Calculated properties

Crystal, Symmetry, Functional, Result
La5Sn3, P6_3/mcm, PBEsol, mean atomic volume 32.8 Å^3/atom
In2Mg2O5, P6_3/mmc, HSE06, average electron effective mass 0.29 m_0